Simulation summary

| Formula | Symmetry | System | Functional | Result |
|---|---|---|---|---|
| CuMg2Se6 | P21/c | - | r2SCAN+rVV10 | ΔR between polarizations at 555 nm 7 points |
| RbBa2HfO4F | I4/mcm | (301) surface | r²SCAN | surface energy σ 0.68 J/m² |
| LiAlGe2Si5As2 | C2/m | - | r²SCAN | V/N 21.3 Å³/atom |
| orthorhombic dinickel germanide | - | (100) surface, nonmagnetic calculation | r²SCAN | work function Φ 4.80 eV |